DFT results

| compound | space group | method | remark | result |
|---|---|---|---|---|
| Ba2NdAlO5 | P21 | DFT-r2SCAN | - | upper limit of the phonon spectrum 797 cm^-1; maximum ω_LO(Γ) 797 cm^-1; ⟨ω_ph⟩ 291 cm^-1; Debye temperature θ_D from the average phonon frequency 558 K; largest gap in the phonon spectrum 75 cm^-1; ZPVE 54.1 meV per atom |
| Cd4O5Zn | R3m | DFT-r2SCAN | may be too low, without LO-TO splitting | upper limit of the phonon spectrum 554 cm^-1 |
| CSb3Zr5 | P6_3/mcm | DFT-r2SCAN | - | upper limit of the phonon spectrum 608 cm^-1; ⟨ω_ph⟩ 186 cm^-1; Debye temperature θ_D from the average phonon frequency 356 K; largest gap in the phonon spectrum 124 cm^-1; ZPVE 34.5 meV per atom; specific heat at constant volume at 298 K 0.248 J/(g K) |
| AlS3Y | Pnma | DFT-r2SCAN | - | upper limit of the phonon spectrum 421 cm^-1; maximum ω_LO(Γ) 421 cm^-1; ⟨ω_ph⟩ 227 cm^-1; Debye temperature θ_D from the average phonon frequency 436 K; largest gap in the phonon spectrum 0 cm^-1; ZPVE 42.2 meV per atom |